Simulation summary

Hf2TiTe6 [R-3] by rVV10 → mean atomic volume 30.3 Å³/atom
tetragonal Pd2AgGa [#123] by HSE12s → computed bandgap 0.00 eV